DFT results

ZnBi2F12, O substituting for F (site 2 of 6) in a sheet, 2.78% O by LDA => net spin magnetisation per cell 1 μ_B
orthorhombic AgNCO (Cmcm, #63), Fe_Ag, 1 of 8 replaced by LDA => net spin magnetisation per cell 3.002 μ_B, largest single-site spin moment (m_max) 2.871 μ_B
orthorhombic Rb3TaS2Se2 (Fmm2, #42), v_Rb^{0} (next to 4 S and 2 Se), supercell size: 32 atoms by GGA-PBEsol (remark: doubtful) => net spin magnetisation per cell 0.160 μ_B, largest single-site spin moment (m_max) 0.028 μ_B
tetragonal WO3 (P4/ncc, #130), Ce_W, doped with 25% cerium by GGA-PBEsol (remark: doubtful: the moment doesn't fit the electron count, so bands are partly filled on this k-mesh) => net spin magnetisation per cell 1.125 μ_B, largest single-site spin moment (m_max) 0.214 μ_B